Relaxed structures from a DFT study of interstitial H in amorphous Ga-Sn oxide (Ga:Sn = 1:1)

They can include metastable forms and reference structures, such as a clean host or a free molecule. Learned potentials proposed many of the starting structures, and made any amorphous part.

A periodic cell (Ga28HO98Sn28, charge -1), relaxed in r2SCAN:
155
Lattice="12.3987 0 0 0 12.3987 0 0 0 12.3987" pbc="T T T"
O 7.09 7.259 0.047
Sn 8.464 8.666 0.039
O 0.482 10.933 0.144
O 12.155 5.933 0.228
Sn 3.656 10.068 0.256
O 9.373 4.862 0.443
Ga 11.25 10.061 0.387
Ga 3.07 4.501 0.506
Sn 6.202 0.78 0.66
Sn 1.205 7.412 0.678
O 11.33 3.144 0.843
O 1.403 3.706 0.754
O 7.394 2.485 0.914
Sn 9.378 2.701 0.887
Ga 1.37 12.307 0.905
O 9.627 0.66 0.991
Ga 5.791 8.077 1.323
O 12.012 8.574 1.343
O 2.373 8.889 1.392
O 7.147 9.397 1.453
O 4.472 4.573 1.63
O 7.164 5.066 1.589
O 2.899 11.513 1.559
O 5.069 2.002 1.795
Sn 12.385 4.701 1.858
O 0.435 1.023 1.953
O 9.011 7.66 1.954
O 4.724 9.695 2.142
O 7.177 12.233 2.14
Ga 6.338 3.452 2.211
O 10.695 10.642 2.162
O 1.482 6.098 2.313
Sn 8.971 5.651 2.415
Ga 9.281 11.915 2.47
O 9.393 3.652 2.831
O 5.458 7.085 2.829
O 11.003 5.862 2.882
Sn 6.389 10.62 3.005
Ga 4.607 5.437 3.196
Sn 11.857 9.378 3.173
Ga 4.007 2.078 3.253
Sn 3.027 10.458 3.284
H 7.331 2.605 3.414
O 2.636 3.264 3.397
Sn 1.186 1.914 3.508
O 12.234 3.451 3.502
O 9.955 0.747 3.623
O 8.432 10.613 3.638
O 0.86 10.764 3.627
Sn 8.537 8.563 3.683
O 2.843 0.644 3.776
O 5.706 4.168 3.908
Ga 2.013 6.879 3.975
O 0.409 7.865 4.025
O 4.826 11.29 4.07
Ga 10.549 3.466 4.296
O 8.339 6.561 4.259
O 2.926 8.68 4.304
O 6.647 8.95 4.253
O 10.419 8.486 4.381
O 3.684 6.314 4.491
O 5.186 1.619 4.57
Ga 5.173 7.766 4.641
Sn 11.48 6.569 4.833
Ga 6.67 2.835 4.966
O 0.521 1.145 5.246
O 1.005 5.802 5.242
O 10.443 4.986 5.381
O 2.724 11.075 5.418
Sn 4.13 0.22 5.504
Sn 9.685 0.471 5.515
O 7.785 1.313 5.482
Sn 0.627 11.515 5.565
O 10.328 2.389 5.81
O 7.947 4.153 5.892
Ga 7.649 5.944 5.913
O 11.066 11.447 5.904
O 5.918 6.567 5.968
O 4.763 9.004 6.093
O 0.714 9.56 6.189
Sn 2.743 9.159 6.35
O 3.146 1.691 6.62
O 5.914 2.617 6.782
Ga 1.767 5.144 6.758
O 11.372 7.225 6.779
O 3.549 4.76 6.938
O 5.561 11.958 6.88
Ga 1.213 1.62 6.974
Ga 9.347 3.505 6.952
O 0.973 3.45 7.087
O 2.757 7.291 7.201
O 8.722 12.137 7.16
Sn 7.066 1.026 7.321
Ga 4.24 3.072 7.32
Ga 11.929 8.888 7.417
O 1.398 12.2 7.35
O 8.527 6.73 7.484
O 7.684 9.67 7.617
Sn 4.662 6.433 7.681
Sn 5.573 9.982 7.694
O 10.556 4.439 8.04
Ga 10.29 6.259 7.962
O 3.425 10.159 7.989
O 8.474 2.443 8.175
Ga 9.139 10.725 8.229
O 11.984 1.645 8.292
O 10.413 9.392 8.294
O 5.806 7.99 8.434
O 0.965 5.519 8.498
O 5.706 5.064 8.563
Ga 7.654 8.037 8.595
O 0.843 8.866 8.704
Sn 12.326 3.643 8.833
Ga 2.399 11.441 8.859
O 4.212 2.855 9.123
O 6.733 1.002 9.269
Sn 1.627 7.205 9.324
Ga 11.748 0.264 9.509
O 5.923 10.509 9.536
O 3.612 0.223 9.582
O 3.534 6.793 9.608
O 11.046 6.866 9.552
O 9.937 11.887 9.588
O 0.742 11.483 9.677
Ga 7.859 2.441 9.924
O 1.324 2.713 10.075
Ga 5.122 4.208 10.105
Ga 10.372 8.549 10.117
O 8.478 8.726 10.123
O 8.744 5.616 10.433
Sn 5.542 12.162 10.411
Sn 3.205 1.937 10.637
O 11.585 4.042 10.665
O 6.794 3.627 10.787
O 11.453 9.75 10.919
Ga 0.894 10.001 10.857
O 2.74 10.245 10.887
O 1.139 7.998 11.126
O 11.502 0.886 11.244
O 9.157 2.121 11.198
O 5.456 5.661 11.302
Sn 10.558 5.735 11.319
Ga 4.165 6.914 11.332
O 3.656 3.746 11.362
Sn 9.398 0.061 11.475
O 5.056 1.428 11.458
O 7.383 12.386 11.563
Sn 0.262 2.486 11.854
Sn 7.368 5.318 11.861
O 10.113 7.685 11.877
O 1.902 1.192 12.043
O 4.735 8.399 12.199
O 2.761 6.251 12.341
O 9.401 10.491 12.329
O 5.135 11.404 12.305

A periodic cell (Ga28HO98Sn28, charge -1), relaxed in HSE06:
155
Lattice="12.3987 0 0 0 12.3987 0 0 0 12.3987" pbc="T T T"
O 7.094 7.243 0.043
Sn 8.457 8.652 0.025
O 0.46 10.944 0.127
O 12.138 5.93 0.229
Sn 3.646 10.049 0.27
Ga 11.247 10.046 0.38
Ga 3.062 4.5 0.508
O 9.383 4.846 0.452
Sn 6.205 0.773 0.659
O 1.387 3.715 0.745
Sn 1.199 7.399 0.659
O 11.332 3.135 0.836
O 7.417 2.458 0.927
Sn 9.39 2.687 0.886
Ga 1.359 12.305 0.893
O 9.625 0.643 0.986
Ga 5.799 8.066 1.312
O 12.023 8.574 1.34
O 2.368 8.855 1.353
O 7.136 9.389 1.422
O 4.441 4.565 1.649
O 7.175 5.039 1.579
O 2.864 11.478 1.564
O 5.102 1.998 1.809
Sn 12.379 4.701 1.852
O 8.987 7.638 1.946
O 0.447 1.004 1.973
O 7.16 12.208 2.127
Ga 6.382 3.422 2.239
O 4.711 9.702 2.155
O 10.704 10.63 2.152
O 1.458 6.106 2.306
Sn 8.976 5.639 2.405
Ga 9.287 11.892 2.466
O 9.404 3.651 2.828
O 5.485 7.086 2.823
O 11 5.848 2.883
Sn 6.387 10.6 2.987
Ga 4.014 2.073 3.244
Ga 4.635 5.445 3.188
Sn 11.873 9.381 3.159
Sn 3.046 10.513 3.318
H 7.357 2.595 3.436
O 2.632 3.236 3.396
Sn 1.191 1.905 3.505
O 12.239 3.445 3.486
O 9.924 0.714 3.636
O 8.425 10.576 3.59
Sn 8.542 8.545 3.664
O 0.853 10.761 3.659
O 2.863 0.631 3.766
O 5.728 4.176 3.907
Ga 2.015 6.897 3.958
O 0.409 7.874 4.025
O 4.851 11.306 4.073
O 6.661 8.941 4.235
Ga 10.562 3.496 4.295
O 8.345 6.555 4.251
O 10.424 8.483 4.344
O 2.907 8.722 4.303
O 3.695 6.352 4.455
O 5.178 1.643 4.583
Ga 5.187 7.769 4.639
Sn 11.489 6.583 4.822
Ga 6.666 2.848 4.992
O 0.551 1.147 5.243
O 1.014 5.828 5.246
O 10.46 5.01 5.373
O 2.735 11.101 5.425
Sn 4.143 0.234 5.506
Sn 9.683 0.492 5.525
O 7.787 1.335 5.51
Sn 0.626 11.522 5.579
O 10.319 2.404 5.798
O 7.949 4.166 5.914
Ga 7.654 5.955 5.91
O 11.074 11.494 5.926
O 5.918 6.573 5.969
O 4.772 9.029 6.079
O 0.73 9.581 6.215
Sn 2.755 9.173 6.34
O 3.158 1.693 6.624
O 5.91 2.614 6.799
Ga 1.767 5.147 6.755
O 11.359 7.241 6.762
O 3.547 4.769 6.933
O 5.564 11.968 6.877
Ga 1.226 1.63 6.971
Ga 9.338 3.492 6.967
O 0.982 3.456 7.103
O 2.793 7.315 7.194
O 8.727 12.154 7.164
Sn 7.061 1.028 7.334
Ga 4.239 3.084 7.333
Ga 11.936 8.884 7.422
O 1.4 12.215 7.351
O 8.526 6.743 7.479
O 7.68 9.701 7.641
Sn 4.662 6.444 7.677
Sn 5.567 9.993 7.688
Ga 10.29 6.258 7.943
O 10.564 4.438 8.024
O 3.422 10.177 7.973
O 8.462 2.441 8.19
Ga 9.156 10.742 8.223
O 12.005 1.658 8.312
O 10.418 9.401 8.293
O 5.811 8.001 8.403
O 0.971 5.532 8.494
O 5.67 5.069 8.57
Ga 7.653 8.056 8.584
O 0.844 8.84 8.701
Sn 12.331 3.65 8.835
Ga 2.394 11.451 8.851
O 4.197 2.857 9.133
O 6.724 0.989 9.275
Sn 1.641 7.203 9.327
Ga 11.755 0.274 9.524
O 11.009 6.854 9.548
O 5.884 10.52 9.526
O 3.594 0.224 9.61
O 3.539 6.812 9.608
O 9.944 11.888 9.604
O 0.735 11.469 9.664
Ga 7.844 2.426 9.938
O 1.328 2.737 10.087
Ga 5.116 4.205 10.115
Ga 10.365 8.539 10.114
O 8.474 8.704 10.126
Sn 5.525 12.155 10.424
O 8.737 5.59 10.463
Sn 3.201 1.939 10.649
O 11.584 4.054 10.655
O 6.789 3.624 10.791
O 11.459 9.719 10.92
Ga 0.893 9.997 10.858
O 2.731 10.236 10.911
O 1.133 7.977 11.113
O 11.504 0.913 11.242
O 9.141 2.095 11.207
O 5.453 5.653 11.31
Sn 10.546 5.73 11.322
Ga 4.161 6.907 11.336
O 3.661 3.732 11.376
Sn 9.382 0.048 11.479
O 5.05 1.415 11.468
O 7.371 12.375 11.565
Sn 0.259 2.503 11.842
Sn 7.359 5.306 11.87
O 10.1 7.674 11.876
O 1.891 1.206 12.046
O 4.73 8.387 12.21
O 2.749 6.238 12.325
O 9.4 10.47 12.313
O 5.108 11.406 12.31

A periodic cell (Ga28HO98Sn28, charge -1), relaxed in r2SCAN:
155
Lattice="12.3987 0 0 0 12.3987 0 0 0 12.3987" pbc="T T T"
O 0.6 11.099 0.192
O 9.302 4.868 0.292
O 12.113 6.065 0.25
O 7.431 7.349 0.309
Sn 3.805 10.012 0.374
Ga 11.368 10.296 0.449
Ga 2.976 4.601 0.464
Sn 6.26 0.6 0.647
Sn 9.287 2.801 0.72
Sn 1.179 7.51 0.707
Sn 8.832 8.749 0.654
O 11.282 3.191 0.785
O 1.349 3.79 0.752
O 9.654 0.776 0.894
O 7.319 2.317 0.927
Ga 1.575 12.379 1.012
O 6.939 4.918 1.165
Ga 5.976 8.068 1.431
O 12.086 8.778 1.358
O 2.452 8.884 1.486
Ga 5.97 3.45 1.623
O 3.043 11.478 1.645
O 4.956 1.832 1.68
O 4.34 4.529 1.669
O 7.295 9.426 1.725
Sn 12.258 4.747 1.84
O 0.523 1.126 1.902
O 10.633 10.812 2.241
O 7.327 12.134 2.179
O 1.421 6.139 2.285
O 4.831 9.58 2.267
H 10.195 7.362 2.385
O 9.749 8.245 2.447
Ga 9.315 12.131 2.398
O 9.188 3.396 2.72
Sn 8.456 5.384 2.692
O 10.855 5.803 2.857
O 5.703 6.978 2.912
Ga 3.98 2.082 3.186
Ga 4.756 5.365 3.223
Sn 6.489 10.603 3.218
Sn 11.585 9.348 3.293
Sn 2.941 10.282 3.3
O 2.672 3.34 3.408
O 12.116 3.408 3.438
Sn 1.189 2.034 3.501
O 0.756 10.727 3.52
O 9.976 0.918 3.626
O 6.053 3.995 3.58
O 2.804 0.719 3.751
Ga 1.898 6.836 3.982
O 0.037 7.689 4.028
O 4.817 11.345 4.007
Ga 10.395 2.915 4.097
O 8.409 10.976 4.3
O 3.712 6.303 4.359
O 2.628 8.575 4.359
O 6.678 8.983 4.428
O 5.134 1.732 4.554
Ga 5.21 7.711 4.657
Sn 11.333 6.192 4.86
O 8.811 7.063 5.037
Ga 6.555 2.923 5.102
O 10.556 9.185 5.093
O 0.521 1.206 5.192
O 0.976 5.706 5.224
Sn 8.567 9.062 5.152
O 10.347 4.542 5.261
O 2.688 11.041 5.331
Sn 4.066 0.232 5.41
O 7.657 1.344 5.404
Sn 0.568 11.56 5.424
Sn 9.47 0.259 5.451
O 10.227 2.137 5.824
O 7.855 4.191 5.863
O 5.936 6.53 5.969
O 4.59 8.965 5.997
O 0.638 9.616 5.966
O 11.073 11.642 6
Ga 7.712 5.999 6.071
Sn 2.531 9.066 6.439
O 3.111 1.628 6.645
O 11.255 7.011 6.745
O 5.85 2.62 6.848
Ga 9.444 3.504 6.788
Ga 1.823 5.189 6.774
O 5.507 11.974 6.766
Ga 1.14 1.632 6.939
O 3.592 4.699 6.892
Ga 11.719 8.826 6.938
O 2.816 7.119 7.006
O 1.021 3.47 7.111
O 7.811 9.442 7.058
O 8.552 12.011 7.207
Sn 7.044 1.024 7.309
O 1.349 12.189 7.252
Ga 4.15 3.011 7.355
Sn 5.475 10.004 7.501
Sn 4.639 6.444 7.653
O 8.482 6.612 7.724
O 10.59 4.415 8.03
O 3.412 10.172 7.95
O 8.461 2.49 8.057
Ga 10.265 6.223 8.15
O 0.958 8.672 8.155
O 10.62 9.506 8.199
O 12.078 1.656 8.327
O 5.812 8.097 8.346
Ga 9.136 10.633 8.338
O 1.023 5.498 8.537
Ga 7.662 8.095 8.472
O 5.726 5.16 8.574
Ga 2.428 11.574 8.671
Sn 12.377 3.66 8.863
O 6.694 1.109 9.249
O 4.198 2.935 9.169
O 6.244 10.688 9.174
Sn 1.469 7.245 9.358
O 3.673 0.22 9.546
Ga 11.816 0.229 9.48
O 10.01 11.915 9.549
O 3.452 6.968 9.568
O 11.19 6.988 9.596
O 8.625 9.176 9.634
O 0.887 11.512 9.672
Ga 7.863 2.539 9.802
Ga 5.159 4.298 10.112
Ga 10.457 8.731 10.093
O 1.379 2.755 10.159
O 8.839 5.841 10.29
Sn 5.623 12.126 10.331
Sn 3.284 1.953 10.68
O 6.864 3.753 10.716
O 11.622 4.124 10.668
O 11.565 9.902 10.946
Ga 1.034 10.168 10.979
O 2.879 10.207 11.043
O 9.131 2.152 11.092
O 1.109 8.13 11.118
O 11.542 0.899 11.206
O 5.524 5.862 11.193
Sn 10.588 5.815 11.321
Ga 4.152 7.032 11.276
Sn 9.448 0.106 11.404
O 5.108 1.335 11.452
O 3.802 3.763 11.465
O 7.446 12.317 11.494
Sn 7.456 5.515 11.708
O 10.053 7.817 11.791
Sn 0.288 2.469 11.906
O 2.014 1.238 12.096
O 2.739 6.349 12.297
O 4.884 8.353 12.303
O 5.284 11.294 12.265
O 9.511 10.559 12.362

A periodic cell (Ga28HO98Sn28, charge -1), relaxed in HSE06:
155
Lattice="12.3987 0 0 0 12.3987 0 0 0 12.3987" pbc="T T T"
O 0.582 11.099 0.161
O 9.305 4.852 0.308
O 12.096 6.06 0.264
O 7.42 7.346 0.303
Sn 3.795 10.011 0.37
Ga 11.36 10.28 0.431
Ga 2.982 4.585 0.473
Sn 6.259 0.607 0.638
Sn 8.811 8.749 0.63
Sn 9.296 2.788 0.725
O 1.339 3.8 0.74
Sn 1.183 7.498 0.725
O 11.287 3.187 0.777
O 9.643 0.765 0.886
O 7.33 2.312 0.932
Ga 1.554 12.379 0.973
O 6.944 4.909 1.171
Ga 5.98 8.08 1.428
O 12.1 8.779 1.355
O 2.451 8.883 1.479
Ga 5.988 3.443 1.65
O 3.007 11.466 1.631
O 4.979 1.826 1.693
O 4.341 4.505 1.683
O 7.29 9.434 1.708
Sn 12.26 4.736 1.844
O 0.528 1.095 1.918
O 10.615 10.796 2.203
O 7.314 12.123 2.154
O 1.411 6.138 2.293
H 10.212 7.351 2.3
O 4.824 9.603 2.257
O 9.746 8.214 2.373
Ga 9.309 12.122 2.399
O 9.208 3.395 2.714
Sn 8.49 5.386 2.673
O 10.883 5.793 2.87
O 5.699 6.985 2.9
Ga 3.979 2.072 3.183
Ga 4.762 5.375 3.216
Sn 6.484 10.61 3.206
Sn 11.572 9.344 3.264
Sn 2.94 10.303 3.289
O 2.65 3.301 3.393
O 12.128 3.384 3.427
Sn 1.185 1.995 3.504
O 9.959 0.906 3.627
O 6.045 3.996 3.592
O 0.733 10.696 3.576
O 2.818 0.704 3.753
Ga 1.895 6.845 3.983
O 0.039 7.7 4.025
O 4.819 11.346 4.005
Ga 10.407 2.944 4.099
O 3.717 6.323 4.343
O 2.634 8.595 4.335
O 8.377 11.003 4.293
O 6.705 8.979 4.385
O 5.126 1.738 4.56
Ga 5.247 7.714 4.644
Sn 11.331 6.231 4.865
O 10.528 9.224 4.98
Ga 6.553 2.929 5.11
O 8.819 7.084 5.053
Sn 8.578 9.082 5.126
O 0.537 1.168 5.193
O 0.975 5.743 5.25
O 10.369 4.569 5.266
O 2.689 11.042 5.316
Sn 4.067 0.236 5.402
Sn 9.46 0.268 5.444
O 7.654 1.357 5.42
Sn 0.539 11.52 5.46
O 10.212 2.149 5.805
O 7.861 4.202 5.867
O 5.94 6.537 5.968
O 4.638 9.004 5.961
O 11.055 11.657 6.019
Ga 7.722 6.01 6.066
O 0.673 9.588 6.074
Sn 2.608 9.1 6.372
O 3.116 1.632 6.639
O 5.843 2.625 6.848
Ga 9.438 3.503 6.787
Ga 1.807 5.175 6.78
O 11.255 7.03 6.76
O 5.505 11.984 6.76
Ga 1.146 1.624 6.93
O 3.578 4.722 6.902
O 2.842 7.189 7.032
O 7.828 9.458 7.024
O 1.019 3.465 7.12
Ga 11.866 8.758 7.153
O 8.555 12.028 7.211
O 1.36 12.185 7.25
Sn 7.041 1.034 7.311
Ga 4.145 3.025 7.354
Sn 5.475 10.027 7.497
Sn 4.643 6.464 7.645
O 8.476 6.612 7.731
O 3.417 10.185 7.919
O 10.594 4.408 8.024
O 8.45 2.494 8.059
Ga 10.255 6.212 8.148
O 10.628 9.504 8.219
O 12.098 1.657 8.336
O 5.817 8.119 8.306
O 0.954 8.67 8.335
Ga 9.168 10.65 8.326
Ga 7.667 8.125 8.427
O 1.028 5.503 8.544
O 5.694 5.173 8.574
Ga 2.422 11.565 8.675
Sn 12.375 3.656 8.86
O 6.69 1.102 9.244
O 4.187 2.938 9.166
O 6.197 10.696 9.181
Sn 1.521 7.201 9.419
Ga 11.824 0.242 9.499
O 3.653 0.219 9.564
O 3.48 6.947 9.597
O 11.142 6.97 9.602
O 8.616 9.193 9.602
O 10.022 11.919 9.566
O 0.877 11.5 9.667
Ga 7.856 2.534 9.805
Ga 5.156 4.299 10.11
Ga 10.431 8.718 10.098
O 1.379 2.775 10.155
O 8.832 5.8 10.322
Sn 5.606 12.137 10.333
Sn 3.278 1.961 10.677
O 6.859 3.752 10.706
O 11.624 4.134 10.658
O 11.57 9.853 10.95
Ga 1.024 10.139 10.963
O 2.864 10.182 11.047
O 9.115 2.138 11.1
O 11.541 0.932 11.206
O 5.534 5.848 11.203
O 1.121 8.085 11.153
Sn 10.578 5.809 11.331
Ga 4.167 7.015 11.31
Sn 9.429 0.102 11.405
O 5.097 1.34 11.45
O 3.79 3.764 11.456
O 7.43 12.32 11.49
Sn 7.452 5.5 11.722
O 10.022 7.806 11.779
Sn 0.283 2.498 11.883
O 1.997 1.261 12.085
O 2.755 6.337 12.326
O 4.879 8.358 12.311
O 9.504 10.542 12.321
O 5.253 11.315 12.257

A periodic cell (Ga28O98Sn28), relaxed in r2SCAN:
154
Lattice="12.3987 0 0 0 12.3987 0 0 0 12.3987" pbc="T T T"
O 7.24 7.426 0.028
O 12.127 6.038 0.244
O 0.533 11.04 0.223
Sn 3.734 10.068 0.315
O 9.391 4.973 0.404
Ga 11.29 10.211 0.414
Ga 3.032 4.576 0.5
Sn 8.681 8.726 0.506
Sn 6.24 0.713 0.655
O 1.383 3.762 0.74
Sn 1.192 7.471 0.688
O 11.311 3.194 0.834
Sn 9.347 2.796 0.855
O 9.62 0.737 0.963
O 7.377 2.452 0.999
Ga 1.481 12.369 1
Ga 5.885 8.083 1.345
O 11.977 8.648 1.307
O 7.155 5.166 1.444
O 2.374 8.915 1.436
O 7.132 9.501 1.507
O 4.474 4.583 1.635
O 2.988 11.519 1.613
O 5.035 1.96 1.716
Ga 6.144 3.589 1.8
Sn 12.343 4.737 1.841
O 0.476 1.099 1.959
O 9.126 7.748 2.177
O 4.742 9.647 2.187
O 10.595 10.645 2.206
O 7.229 12.204 2.16
O 1.517 6.071 2.251
Sn 8.907 5.775 2.464
Ga 9.246 11.987 2.455
O 9.236 3.702 2.823
O 5.528 7.048 2.838
O 10.962 5.83 2.902
Sn 6.429 10.604 3.091
Ga 3.994 2.066 3.182
Ga 4.779 5.377 3.24
Sn 11.765 9.326 3.197
Sn 3.001 10.325 3.274
O 2.67 3.313 3.351
Sn 1.184 2.004 3.53
O 12.18 3.469 3.483
O 0.833 10.711 3.535
O 9.866 0.885 3.572
O 6.047 4.025 3.691
O 2.817 0.708 3.785
Ga 2.022 6.8 3.949
O 0.354 7.744 3.911
O 8.412 10.767 3.942
O 4.803 11.333 4.011
Ga 10.454 3.343 4.222
O 2.904 8.556 4.311
O 6.564 8.956 4.286
O 3.724 6.194 4.442
O 8.398 6.666 4.406
O 5.151 1.704 4.557
Ga 5.104 7.75 4.625
O 10.486 8.517 4.571
Sn 8.521 8.815 4.676
Sn 11.471 6.461 4.847
Ga 6.574 2.855 5.121
O 0.509 1.155 5.221
O 1.029 5.773 5.254
Sn 4.088 0.22 5.431
Sn 9.568 0.372 5.426
O 7.692 1.299 5.443
O 10.417 4.851 5.373
O 2.695 11.022 5.364
Sn 0.596 11.505 5.456
O 11.019 11.423 5.708
O 10.286 2.279 5.771
O 7.924 4.057 5.861
Ga 7.662 5.845 5.891
O 5.933 6.524 5.929
O 0.664 9.514 5.986
O 4.652 9.011 6.051
Sn 2.623 9.07 6.397
O 3.119 1.599 6.668
O 8.207 9.249 6.658
Ga 1.875 5.182 6.772
O 11.338 7.13 6.783
O 5.529 11.966 6.793
O 5.877 2.578 6.87
Ga 9.436 3.482 6.903
O 3.639 4.687 6.94
Ga 1.156 1.607 6.956
O 2.881 7.139 7.029
O 1.062 3.46 7.108
O 8.64 11.998 7.143
Sn 7.082 0.983 7.346
Ga 12.005 8.784 7.283
O 1.312 12.15 7.289
Ga 4.174 2.979 7.378
O 8.559 6.514 7.462
Sn 4.721 6.431 7.646
Sn 5.398 10.038 7.602
Ga 10.313 6.19 8.048
O 3.392 10.186 7.979
O 8.511 2.44 8.132
O 10.63 4.388 8.054
Ga 7.796 8.1 8.086
O 5.951 8.127 8.242
Ga 9.291 10.65 8.231
O 12.054 1.657 8.305
O 1.136 8.714 8.33
O 10.866 9.697 8.288
O 1.061 5.51 8.538
O 5.775 5.185 8.662
Ga 2.397 11.55 8.755
Sn 0.019 3.653 8.857
O 4.229 2.907 9.184
O 6.281 10.72 9.198
O 6.722 1.116 9.277
Sn 1.617 7.19 9.424
O 8.676 9.155 9.351
Ga 11.786 0.264 9.506
O 11.141 6.981 9.528
O 3.673 0.216 9.563
O 3.584 6.963 9.57
O 9.988 11.964 9.566
O 0.839 11.543 9.715
Ga 7.891 2.54 9.881
Ga 10.431 8.722 10.04
O 1.382 2.712 10.12
Ga 5.163 4.257 10.157
O 8.854 5.652 10.303
Sn 5.632 12.155 10.362
Sn 3.267 1.938 10.689
O 11.671 4.12 10.675
O 6.863 3.724 10.81
O 11.536 9.848 10.951
Ga 0.977 10.152 10.977
O 2.814 10.234 10.974
O 1.101 8.09 11.119
O 11.532 0.925 11.236
O 9.156 2.196 11.189
Sn 10.608 5.822 11.287
Ga 4.193 6.977 11.309
Sn 9.439 0.133 11.447
O 3.743 3.749 11.445
O 5.493 5.735 11.353
O 7.429 0.001 11.534
O 5.111 1.395 11.455
O 9.958 7.806 11.672
Sn 7.466 5.514 11.751
Sn 0.287 2.496 11.882
O 1.968 1.224 12.095
O 5.223 11.355 12.242
O 2.732 6.301 12.258
O 4.779 8.394 12.255
O 9.45 10.545 12.314
